Simulation summary

Crystal, Symmetry, Functional, Result
CrCoGaC, P-3m1, r2SCAN + SOC, "orbital moments (spins along [0.50 1 −0.34], Cr) -0.007 μB; orbital moments (spins along [0.50 1 −0.34], Co) 0.004 μB; orbital moments (spins along [0.50 1 0.12], Cr) 0.006 μB; orbital moments (spins along [0.50 1 0.12], Co) 0.005 μB"
Cr2NRh, R3m, r2SCAN + SOC, "orbital moments (spins along [1 0.50 0.06], Rh) 0.003 μB"